| formula | symmetry | functional | electrons per atom (filled shells, Cs 5p) | band centre from the valence band top (filled shells, Cs 5p) [eV] | electrons per atom (filled shells, Au 5d) | band centre from the valence band top (filled shells, Au 5d) [eV] | electrons per atom (filled shells, P 3p) | electrons per atom (filled shells, Se 4p) |
|---|---|---|---|---|---|---|---|---|
| CsAuPSe2S | C2/m | r²SCAN+rVV10 | 6.0 | -7.67 | 9.6 | -3.04 | 3.0 | 4.5 |